Computed values

r2SCAN+SOC run on Ag2ZnFeF7 (Imma) finished: orbital moments (spins along c, Fe) = 0.013 μB, orbital moments (spins along b, Fe) = 0.013 μB
r2SCAN+SOC run on intermetallic MnFe3 (#194) finished: orbital moments (spins along c, Mn) = 0.009 μB, orbital moments (spins along c, Fe) = 0.058 μB, orbital moments (spins along a, Mn) = 0.010 μB, orbital moments (spins along a, Fe) = 0.056 μB
r2SCAN+SOC run on AlGaCo2Fe2V2 (#115) finished: orbital moments (spins along c, Fe) = 0.029 μB, orbital moments (spins along [1 −1 0], Fe) = 0.029 μB
r2SCAN+SOC run on HfV3Ga2N2 (P3m1) finished: orbital moments (spins along [0.50 1 −0.19], Hf) = -0.005 μB